| Compound | Space group | System | Method | Theoretical VBM–CBM gap [eV] |
|---|---|---|---|---|
| Ti4AlSiC2(11-20) surface | P-6m2 | 6.1 Å film | N12 | 0.00 |
| RhAgCu5Ta | P4/mmm | - | DFT (r2SCAN) | 0.00 |